Crystal, Space group, Case, Method, Remark, Result
Pt₅SSe₅Te₄, P3m1, "phosphorus incorporated on the selenium sublattice (site 2 of 5), site fraction 1/15", HISS, -, DOS within ~0.4 eV of EF 0.172 states/eV per atom
intermetallic Pt₅In, C2/m, "neutral indium vacancy, 36-atom supercell", HSE03, -, DOS within ~0.4 eV of EF 0.807 states/eV per atom
yttrium rhodium phosphide (YRh₃P), I4mm, "neutral rhodium vacancy (12-fold site), 25-atom supercell", GAM, "doubtful: the average over energy may be far from the value at the Fermi level itself, and can even change the other way", DOS within ~0.4 eV of EF 0.605 states/eV per atom
CaScCu2Ga2, P-3m1, -, r2SCAN+SOC, -, DOS within ~0.4 eV of EF 0.460 states/eV per atom
intermetallic Ta₄Cu₃, P6/mmm, -, mBEEF, -, DOS within ~0.4 eV of EF 0.781 states/eV per atom
SrRu₂GeP, I4mm, "iron incorporated on the ruthenium sublattice, site fraction 1/10", hybrid DFT (HSE06), -, DOS within ~0.4 eV of EF 0.330 states/eV per atom
BaNi4O8, R-3m, "Bi substituting for Ni (site 1 of 2), 25% Bi", DFT (PBEsol), -, DOS within ~0.4 eV of EF 0.220 states/eV per atom; spin polarisation near the Fermi level 33.63 %; net spin magnetic moment per cell 3 μB; maximum site-projected spin moment 0.706 μB
HfMnIr₂Co₂Al₂, P-4m2, "neutral cobalt antisite on the hafnium site, 32-atom supercell", DFT (r2SCAN), -, DOS within ~0.4 eV of EF 0.262 states/eV per atom; spin polarisation near the Fermi level 40.57 %; net spin magnetic moment per cell 25 μB; maximum site-projected spin moment 3.531 μB
intermetallic BeCu, Pm-3m, -, PBEsol+SOC, -, DOS within ~0.4 eV of EF 0.259 states/eV per atom
HfZrSe₂Te₂, P-3m1, "bismuth incorporated on the selenium sublattice (next to 3 Hf), site fraction 1/16", r2SCAN+SOC, -, DOS within ~0.4 eV of EF 0.202 states/eV per atom
hafnium gallium carbide (Hf₂GaC), R3m, "tin incorporated on the gallium sublattice, site fraction 1/7", r2SCAN+SOC, -, DOS within ~0.4 eV of EF 0.304 states/eV per atom
intermetallic SrAu₆Ga₄, P-6m2, -, DFT (r2SCAN), -, DOS within ~0.4 eV of EF 0.318 states/eV per atom
SiSn, I-4m2, "germanium incorporated on the tin sublattice (next to 4 Sn), 20% Ge doping", MGGAC, -, DOS within ~0.4 eV of EF 0.011 states/eV per atom
hafnium niobium nitride (HfNbN₂), Pbcm, "neutral nitrogen vacancy (next to 4 Hf and 2 Nb), 32-atom supercell", DFT (PBEsol), -, DOS within ~0.4 eV of EF 0.328 states/eV per atom
Ti2Co3Ni, R-3m, -, DFT (r2SCAN), "doubtful: the cells may be in different spin or electronic states, so their differences needn't come from the stated change", DOS within ~0.4 eV of EF 1.306 states/eV per atom
Ca2NiSn2, C2/m, -, r2SCAN+rVV10, -, DOS within ~0.4 eV of EF 0.501 states/eV per atom